{"formula": "trigonal PbSTe5Zn5", "sg": "No. 156", "xc": "rev-vdW-DF2", "remark": "doubtful: the gap is so narrow that the bands may be crossed or inverted", "calculated band gap [eV]": 0.14}
{"formula": "hexagonal AsCd2Cl", "sg": "No. 187", "xc": "rev-vdW-DF2", "calculated band gap [eV]": 0.00}